Computed values

Q: What does PBE0-D3(BJ)//ωB97X-D3(BJ) give for the gas-phase dissociation HfHF → HfH + F (remark: not checked against measurements)?
A: The bond dissociation energy at 0 K is 6.75 eV.

Task: estimate the B2GP-PLYP-D3(BJ)//ωB97X-D3(BJ) result for the gas-phase dissociation WCl5(C2H4) → WCl4(C2H4) + Cl (remark: not checked against measurements; a ground state's spin is unsure).
Answer: bond dissociation energy at 0 K 2.53 eV